First-principles data

Calculations on Co8SiGe3 [P-6m2, #187] (under 2.5 GPa pressure) with DFT (r2SCAN) yield a relative change in volume ΔV/V0 of -1.048 %.

With DFT-PBE, we obtain for SrZrO3 [P4mm] (at 3 GPa) a relative change in volume ΔV/V0 of -2.099 %.

Calculations on Mg3ZnO4 [R-3m, #166] (under 3 GPa pressure) with DFT-PBEsol yield a relative change in volume ΔV/V0 of -1.719 %.

With DFT-PBEsol, we obtain for Zr2Ag [I4/mmm, #139] (under 3 GPa pressure) a relative change in volume ΔV/V0 of -2.573 %.